Calculated properties

Calculations on triclinic ScHf(CN2)2N in P1 with r2SCAN+rVV10 yield an E_form of -1.03 eV atom⁻¹.
Calculations on tetragonal Pt4AsS3 in P-42m with r2SCAN meta-GGA yield an E_form of -0.38 eV atom⁻¹.
With r2SCAN+U+rVV10, we obtain for rhombohedral FeAsO3 in R-3 an E_form of -1.49 eV atom⁻¹.
Calculations on rhombohedral LaAl4Si3 in R-3 with r2SCAN meta-GGA yield an E_form of -0.18 eV atom⁻¹.